DFT results

When ZrCr2 (C15, Fd-3m) is measured, the bulk modulus is 162 GPa. ZrCr2 [Cmcm] was studied in r2SCAN, where its pressure shift rate of the highest-frequency vibrational mode equals 4.6 cm-1/GPa, its Grueneisen coefficient of the highest-lying vibrational mode equals 1.24, its minimum mode Grüneisen parameter γ_min (ω ≥ 50 cm-1) equals 0.8 and its incompressibility equals 84 GPa.
When ZnS (zincblende, F-43m) is measured, the bulk modulus is 77 GPa (low-temperature limit). Within r2SCAN, 4H-ZnS is found to have a pressure shift rate of the highest-frequency vibrational mode of 5.3 cm-1/GPa, a Grueneisen coefficient of the highest-lying vibrational mode of 1.22, a minimum mode Grüneisen parameter γ_min (ω ≥ 50 cm-1) of -1.1 and an incompressibility of 78 GPa.